- CaMnAlO4 (calcium manganese aluminum oxide) [Pnma, No. 62]: r²SCAN+U formation enthalpy -2.88 eV atom⁻¹
- Mg-Pd-Ga compound MgPd2Ga [Fm-3m, No. 225], (110)-oriented surface: r2SCAN meta-GGA workfunction 4.38 eV
- Tl2Sr2TiNb2O10 [Fmm2, No. 42]: r2SCAN meta-GGA net spin moment 0.00 μB per atom
- Pt-Ag-Au compound Pt2AgAu3 [Cmcm, No. 63]: r²SCAN+rVV10 atomic volume 16.4 Å³ per atom
- molybdenum trioxide [P2_13, No. 198]: r²SCAN+U bulk modulus B0 69 GPa
- KNb2AsS2 [P-6m2]: r²SCAN+rVV10 net spin moment 0.00 μB per atom
- La2CoVO6 (lanthanum cobalt vanadium oxide) [P2_1/c, No. 14]: r2SCAN meta-GGA (remark: the magnetic order is undecided) highest magnetic moment on any atom 2.54 μB, magnetisation μ0M 0.19 T, magnetic energy difference ΔE = E_other − EFM (lowest-energy other order) -13 meV per magnetic atom
- barium dititanate [C2, No. 5], H at an interstitial site: the study of a defect (r²SCAN, against HSE06's band edges, with one trapped carrier's self-interaction removed) defect formation energy E_f (EF at midgap, most favorable chemical potentials) -0.25 eV